harmonic transition-state theory on optB88-vdW//rev-vdW-DF2 predicts that HI(a) → H(a) + I(a) on the (111) face of rhodium precovered with iodine at 6.0 atoms/nm² (1.01 nm² of surface per periodic cell) (remark: the same calculation in rev-vdW-DF2 missed its lab check on clean surfaces' barriers; the saddle is mainly another motion than the bond's breaking) has a log10 of the forward rate constant in s⁻¹ (200 °C) of 11.2, a log10 of the forward rate constant in s⁻¹ (300 °C) of 11.6, a log10 of the forward rate constant in s⁻¹ (400 °C) of 11.8 and a log10 of the backward rate constant in s⁻¹ (300 °C, per site at unit coverages) of 4.1.
PBEsol ΔSCF on r2SCAN+rVV10 geometries predicts that a Mo atom (bonded to 2 O and 2 Cl, and to 2 Al of the surface) of intact adsorbed MoO2Cl2 on bare Al(111) (coverage 0.91 per nm²) (remark: its lab check passed, but had no case like this; partly dissociated, with a bond stretched by over 18%; its calibration, in a metal, may not carry over; at best metastable, as a reacted form is lower; less sure for a transition metal in a compound) has a core-level Mo 3d5/2 binding energy (from the Fermi level, calibrated to one measured line) of 228.49 eV.
r2SCAN+rVV10 gives HCl adsorbed on hydroxylated monoclinic ZrO2(-111), with 2.3 terminal OH, 2.3 bridging OH and 2.3 H2O per nm² (coverage 0.75 per nm², intact) (remark: at best metastable, as a reacted form is lower in r2SCAN+rVV10) a shortest hydrogen bond (Cl-H···O, from the adsorbate's H to the acceptor) of 1.61 Å and a largest change in Cl-H bond length on adsorption of 0.067 Å.
B3LYP-D4/C-PCM gives the intermediate in the aqueous oxidation of the Si-H bond of Si(SiH3)(OH)2-H (a cluster model of silicon) by H2O2 (3 further explicit waters, etchant at 1 mol/L, multistep oxidation; at this point: adduct) a Si-H distance (bond to the leaving group) of 1.503 Å.
r²SCAN predicts that a Ga vacancy with added 3 H near the interface of amorphous SiO2 on amorphous InGaZnO4 (model 2) (at a depth of 2.4 Å in amorphous InGaZnO4 from interface 1) (remark: one site in one model; the defect moves or rebonds away from this site; includes a wider rearrangement of the stack; not checked against measurements) has a binding energy (positive if bound) relative to 3 free H atoms (charge 0 before and after) of 13.32 eV and a binding energy (positive if bound) relative to 3 free H atoms (Fermi level at the CBM of amorphous InGaZnO4) of 11.60 eV.
ωB97X-D3(BJ) gives the gas-phase reaction RuCp2 + Si(NH2)4 → Ru(NH2)Cp + Si(NH2)3(cyclo[CHCHCHCHCH]) (second reactant: a molecular model of an amino group; surface modeled: silicon nitride) a Ru-N distance (new bond in the first product) of 1.90 Å, a Ru-N Mayer bond order (new bond in the first product) of 0.90, a Hirshfeld charge on the Ru in the first product of 0.33 e, a Si-C distance (new bond in the second product) of 1.91 Å, a Si-C Mayer bond order (new bond in the second product) of 0.92 and a Hirshfeld charge on the Si in the second product of 0.45 e.
ωB97M(2)//PBE0-D3(BJ) predicts that the gas-phase reaction TiMe(OMe)3 → Ti(OMe)3 + Me has a bond dissociation enthalpy at 298 K of 241.9 kJ/mol.
ωB97M(2)//PBE0-D3(BJ) predicts that the gas-phase reaction Pt(Me-amd)2 → Pt(Me-amd) + Me-amd (Me-amd: N,N'-dimethylacetamidinato) (remark: not checked against measurements) has a bond dissociation enthalpy at 298 K of 480.0 kJ/mol.
harmonic transition-state theory on rev-vdW-DF2 predicts that AlH(CH3)2Cl* → AlH(CH3)Cl* + CH3* on Al-terminated γ-TiAl(110) (remark: this method missed its lab check on barriers; a lower path, on which other bonds change too, may exist; further bonds break past the saddle) has a log10 of the backward rate constant in s⁻¹ (300 °C, per site at unit coverages) of 8.9.
B3LYP-D4/C-PCM gives the second saddle point along the reaction path for Si–O bond rupture by HCl in water-solvated Si(OSiH3)(OH)2-OSiH3 (cluster model for SiO2) (3 further explicit waters, etchant at 1 mol/L, its parts already together, associative path; at this point: Si-O breaks) a Si-O distance (bond to the leaving group) of 2.311 Å and a magnitude of the imaginary frequency of 156 cm-1.
ωB97M-V//ωB97X-D3(BJ) gives cleavage of free Y(SH)2⁺ into Y(SH) and SH with the charge remaining on Y(SH) (remark: not checked against measurements) a dissociation energy at 0 K of 3.73 eV.
B2GP-PLYP-D3(BJ)//ωB97X-D3(BJ) gives gaseous ReI4 (name: rhenium tetraiodide) (remark: not checked against measurements; probably a little low, as the bonds to iodine come out too short) a vertical electron affinity of 2.67 eV and an anion vertical detachment energy of 3.79 eV.
rev-vdW-DF2 gives the band of the antisymmetric B-H stretch of BH2 bonded to Si (one mode per cell) at the reacting site after the step BH3(g) → BH2* + H* (at two bonded surface atoms (bare Si and bare Si)) on H/Si(110) (H-capped everywhere but the reacting site) (cell covering 1.3 square nanometres) (remark: not checked against measurements; the product may have lower forms) an infrared intensity (per cell, field normal to the surface) of 0.7 km/mol.
PBE0-D3(BJ)/SMD//B3LYP-D4 predicts that the attack of H3PO4(aq) that breaks the Si–N bond of Si(NH2)3-NHSiF3 (a cluster representing silicon nitride) (extra explicit waters: 3, etchant: 1 M, mechanism: associative) (remark: this method missed its lab check) has a Gibbs energy of the reactant complex relative to the separated reactants (25 °C) of -16.1 kJ/mol, a Gibbs energy of the first transition state relative to the separated reactants (Si-O forms, 25 °C) of 20.7 kJ/mol, a Gibbs energy of the first intermediate relative to the separated reactants (adduct, 25 °C) of 18.7 kJ/mol, a Gibbs energy of the second transition state relative to the separated reactants (3 H transfers, 25 °C) of 14.1 kJ/mol, a Gibbs energy of the second intermediate relative to the separated reactants (adduct, 25 °C) of -47.1 kJ/mol and a Gibbs energy of the third transition state relative to the separated reactants (H transfer, 25 °C) of 8.9 kJ/mol.
r²SCAN gives an N dangling bond bonded to two Si, close to the interface of Si3N4 on polar GaN faces (3.3 Å into the amorphous Si3N4 from interface 2, the N face, (000-1), of GaN against Si3N4, total charge 0, reaction: N-H → bare N + H on a nearby anion) (remark: one path at one site in one model; the reactants have a lower arrangement; only H's modes are counted; not checked against measurements) a zero-point correction to the forward barrier (with hydrogen) of -0.129 eV, a zero-point correction to the forward barrier (with deuterium) of -0.091 eV, a zero-point correction to the reverse barrier (with hydrogen) of -0.134 eV, a zero-point correction to the reverse barrier (with deuterium) of -0.095 eV, a zero-point correction to the reaction energy (with hydrogen) of 0.005 eV and a zero-point correction to the reaction energy (with deuterium) of 0.004 eV.
ωB97X-D3(BJ) predicts that the gas-phase reaction C6H5NH2 + Si(OCH3)(OSiH3)3 → Si(OH)(OSiH3)3 + C6H5NHCH3 (second reactant: a molecular model of a methoxy group; surface modeled: silica) has a reaction entropy at 298 K and 1 bar of 2.2 J/(mol K) and a zero-point contribution to the reaction enthalpy of -0.8 kJ/mol.
r2SCAN on HSE06 geometries gives a defect pair of the vacancy and a N substitutional in cubic diamond (C) (charge -2, spin 1/2, about Cs symmetry, nucleus: C with 4 C at 1.51 to 1.56 Å, 1.51 Å from the atom with the most spin, mean of 2 alike) (remark: in a test radical the isotropic part was over 25% off the all-electron value) an isotropic ¹³C hyperfine coupling a of -9.45 MHz and an axial ¹³C hyperfine coupling b (A∥ = a + 2b) of 1.76 MHz.
transition-state theory on r2SCAN+rVV10 predicts that the reaction [C4H9S]* + Mo(C6H6)2 → [C4H9S]Mo(C6H6)* + C6H6 at a full inhibitor layer of butanethiol (bound by BuSH → C4H9S* + ½ H2; 5.9 per nm²), less one molecule per cell, on Mo(110) (clean surface) (10 Pa gas pressure, 1.54 nm² cell) (remark: not checked against measurements; a structure isn't fully relaxed; from a constrained structure, not a true saddle; its electronic state is in doubt; the final products' energy is unknown; with estimated vibrations) has a log10 of the net rate per site in s⁻¹, ignoring competing reactions (150 °C) of -56.5, a log10 of the net rate per site in s⁻¹, ignoring competing reactions (250 °C) of -45.9 and a log10 of the net rate per site in s⁻¹, ignoring competing reactions (350 °C) of -38.6.
RPBE predicts that B trapped at a vacancy in hexagonal Co (P63/mmc, No. 194) (FM order, equilibrium vacancy population, B2H6/H2 mixture at 1 bar per gas, ignoring compound formation) (remark: not checked against measurements; beyond the dilute limit, so only a formal value) has a log10 of the solubility in B atoms per host atom (400 °C) of 0.1 and a log10 of the solubility in B atoms per host atom (800 °C) of 2.8.
r²SCAN predicts that an O vacancy near the interface of amorphous HfO2 on amorphous InGaZn4O7 (6.7 Å into the amorphous InGaZn4O7 from interface 1, at a site bonded to 2 Ga + 1 Zn) (remark: one site in one model; a metastable level in HSE06; the glass itself may hold the carrier; the same calculation in HSE06 missed its lab check) has a transition level above valence band of amorphous InGaZn4O7 (+1/0) of 0.81 eV.
LC-ωPBE-D3(BJ)/SMD//B3LYP-D4 gives attack by HF2⁻(aq) on the SiON model cluster SiF3-OSi(NH2)3 with rupture of the Si–O bond (3 additional H2O treated explicitly, etchant at 1 mol dm⁻³, associative route as a second alternative to the lowest found) (remark: this method missed its lab check; rough, as a constrained structure stands in for a saddle) a Gibbs energy barrier at 25 °C (largest rise from the reactants or any minimum reached first) of 62.8 kJ/mol.
a collision-limit estimate on ωB97M(2)//PBE0-D3(BJ) predicts that the gas-phase reaction [ZnMe(NEt2)]2 → 2 ZnMe(NEt2) (remark: not checked against measurements) has a log10 of an upper bound on the high-pressure rate constant in s⁻¹ (200 °C) of 6.1, a log10 of an upper bound on the high-pressure rate constant in s⁻¹ (300 °C) of 8.5 and a log10 of an upper bound on the high-pressure rate constant in s⁻¹ (400 °C) of 10.1.
r²SCAN gives an extra H atom in amorphous Ru50Ta50 (in one cell, at the most stable site, with nearby atoms Ta 1.96, Ta 1.96, Ta 1.98, Ta 1.98 Å away, without zero-point energy) (remark: this method missed its lab check on diffusion barriers; a learned potential made the glass) a solution energy at the most stable site (per atom, from H2 gas) of -0.31 eV.
r2SCAN+rVV10 gives the reaction Mg-O + H2O → Mg-OH + H-O of one molecule with one Mg-O bond in amorphous MgAl2O4 (at one 2.27 Å bond picked for a low transition state, with the attacked Mg bonded to 5 O, and the leaving O to 2 Al and 2 Mg at angles of 86°, 89° and 127° to the bond) (remark: a learned potential made the glass; other bonds change too; rough, as the saddle's unstable mode wasn't resolved) a zero-point correction to the transition-state energy (relative to the free gas and the empty glass) of 0.04 eV.
detailed balance with unit sticking on optB88-vdW//rev-vdW-DF2 gives cyclo[CH(SiI3)CHCHCHCH]/RhSi(011) (MnP type, Si termination, axes b < a < c) (remark: the same calculation in rev-vdW-DF2 missed its lab check on binding energies) a log10 of the desorption rate constant in s⁻¹ (200 °C) of -0.4, a log10 of the desorption rate constant in s⁻¹ (300 °C) of 3.1 and a log10 of the desorption rate constant in s⁻¹ (400 °C) of 5.6.
r2SCAN+rVV10 gives a surface Ru atom (bonded to 9 Ru, and to 2 C and Ru of the adsorbate; 0.2 Å above the adsorbate-free surface's top heavy atom) beside reacted (benzene)(1,3-cyclohexadiene)ruthenium (split into C12H13Ru (on Ru) and H (on Ru)) on bare Ru(0001) slab (surface coverage 0.99 nm⁻²) (remark: other products may be lower) a shortest bond length Ru-Ru of 2.69 Å, a longest bond length Ru-Ru of 2.77 Å, a shortest bond length Ru-C (to the adsorbate) of 2.14 Å, a longest bond length Ru-C (to the adsorbate) of 2.20 Å and a bond length Ru-Ru (to the adsorbate) of 2.84 Å.
HSE06 on r2SCAN geometries predicts that 4H-SiC (P63mc) with Ga on 2.78% of the C sites (1.3×10²¹ cm⁻³) (periodic array of neutral dopants, site beside 4 Si (hexagonal), at the undoped r2SCAN lattice, site symmetry 3m, no spin-orbit coupling) (remark: not checked against measurements; another form is close in energy, and other methods may prefer it; the valence band edge is ill-defined) has a theoretical mean energy of the third-lowest majority-spin impurity band in the gap (above the valence band edge) of 1.09 eV, a theoretical bottom of the third-lowest majority-spin impurity band in the gap (above the valence band edge) of 1.03 eV, a theoretical top of the third-lowest majority-spin impurity band in the gap (above the valence band edge) of 1.29 eV, a filling of the third-lowest majority-spin impurity band in the gap of 100 %, a share on Ga of the third-lowest majority-spin impurity band in the gap of 30 % and a share on Ga's neighbors of the third-lowest majority-spin impurity band in the gap of 24 %.
PBEsol+SOC + Landauer transport gives the bcc Ta(110) / bcc W(110) junction (ordered bottom → top, strained ≤2.1%, close-packed directions in parallel) (remark: the same calculation in r2SCAN missed its lab check; an idealized interface) a specific resistance of 1.18 fΩ m², a mean electron reflection probability (incident from the lower Ta) of 73.9 %, a mean electron reflection probability (incident from the upper W) of 34.5 % and a Landauer conductance per area of 0.4578 ×10¹⁵ S/m².
r2SCAN+rVV10 gives a Cl atom (in Cl4Si2; bonded to Si; one of 2 alike) of reacted Si2Cl6 (split into Cl4Si2 (on Hf and O) and 2 × Cl (on Hf)) on bare (-111) surface of monoclinic HfO2 (surface coverage 0.76 nm⁻²) (remark: other products may be lower) a bond length Cl-Si of 2.02 Å and a height above the adsorbate-free surface's top heavy atom of 3.0 Å.
HISS gives O-vacancy defect in an a-In-Zn-O film composition of In:Zn = 1:5 (atomic) (no. of sampled sites that can trap electrons: 24, Fermi level position: CBM) (remark: a learned potential made the glass; not checked against measurements) a share of sites whose stable charge is 0 of 50 % and a share of sites whose stable charge is +2 of 50 %.
transition-state theory on rev-vdW-DF2//r2SCAN+rVV10 predicts that the reaction SiHCl3(g) → SiCl3* + H* (dissociative adsorption) at the two atoms of one dimer (bare Ge and bare Ge) on otherwise H-passivated Si(001)-2×1 surface (cell cross-section 2.36 nm² parallel to the surface) (remark: r2SCAN+rVV10 missed its lab check on barriers) has a log10 of the rate constant of crossing the barrier in s⁻¹ (from the adsorbed state, 800 °C) of 9.3 and a log10 of the rate constant of crossing the barrier in s⁻¹ (from the adsorbed state, 1000 °C) of 9.7.
harmonic transition-state theory on rev-vdW-DF2 predicts that the reaction WOCl4* → WOCl3* + Cl* on Si-terminated tetragonal WSi2(112) (remark: this method missed its lab check on barriers; the barrier may be too low, as DFT didn't follow the whole path; the saddle is mainly another motion than the bond's breaking) has a log10 of the forward rate constant in s⁻¹ (200 °C) of 8.6, a log10 of the forward rate constant in s⁻¹ (300 °C) of 9.3, a log10 of the forward rate constant in s⁻¹ (400 °C) of 9.8 and a log10 of the reaction probability per collision from the gas (300 °C) of 0.0.